First-principles data

Formula & Functional & Remark & Theoretical gap with tail states [eV] \\
\hline
amorphous (SiO$_{2}$)$_{0.765}$(Sc$_{2}$O$_{3}$)$_{0.136}$(Al$_{2}$O$_{3}$)$_{0.068}$(Ta$_{2}$O$_{5}$)$_{0.031}$ & HSE06 & a learned potential made the glass & 5.660 \\
amorphous (SiO$_{2}$)$_{0.734}$(Al$_{2}$O$_{3}$)$_{0.152}$(Y$_{2}$O$_{3}$)$_{0.114}$ & HSE06 & a learned potential made the glass & 5.650 \\
amorphous Si$_{0.64}$Y$_{0.36}$O$_{0.91}$N$_{0.607}$ & HSE06 & a learned potential made the glass & 4.444 \\
amorphous Si56Mg32Sc12 oxynitride with 28% N & HSE06 & a learned potential made the glass & 4.294 \\
amorphous Si$_{0.91}$Ti$_{0.09}$O$_{1.063}$N$_{0.624}$ & HSE06 & a learned potential made the glass & 3.468 \\
amorphous Si$_{0.79}$Sc$_{0.21}$O$_{1.402}$N$_{0.329}$ & HSE06 & a learned potential made the glass & 4.680 \\
amorphous La$_{0.37}$Si$_{0.36}$Sc$_{0.27}$O$_{1.004}$N$_{0.451}$ & r2SCAN & a learned potential made the glass & 3.057 \\
amorphous Si74Y21Ta5 oxide & r2SCAN & a learned potential made the glass & 4.212 \\
amorphous Sr49Si35La10Y6 oxynitride with 28% N & r2SCAN & a learned potential made the glass & 2.524 \\
amorphous (SrO)$_{0.48}$(SiO$_{2}$)$_{0.35}$(MgO)$_{0.17}$ & HSE06 & a learned potential made the glass & 4.973 \\
amorphous (MgO)$_{0.519}$(SiO$_{2}$)$_{0.4}$(Ta$_{2}$O$_{5}$)$_{0.081}$ & HSE06 & a learned potential made the glass & 5.238 \\
amorphous Si$_{0.83}$Ta$_{0.17}$O$_{1.731}$N$_{0.236}$ & r2SCAN & a learned potential made the glass & 2.844 \\